| Crystal | Case | Method | Remark | Result |
|---|---|---|---|---|
| t-ZrO₂ (100) slab in vacuum (P42/nmc, 8 cation layers) | indexed on a 3.6 × 3.6 × 5.2 Å cell, with 1 NH3 taken up on each face per 37 Å² cell | r2SCAN+rVV10 | not checked against measurements; it may have no barrier to the lower form; sensitive to the arrangement of H; only metastable | change from the bulk in the spacing between cation layers 7 and 8 (counted from the face with the higher vacuum level) -18.9 % |
| freestanding HfO₂ membrane with (011) faces and 8 cation layers, derived from the polar oIII polymorph (Pca2_1) | polar axis c, with 1 × (O replaced by 2 F) on each face per 37 Å² cell | r2SCAN+rVV10 | not checked against measurements; it may have no barrier to the lower form; only metastable | change from the bulk in the spacing between cation layers 7 and 8 (counted from the polarization's positive face) -21.3 % |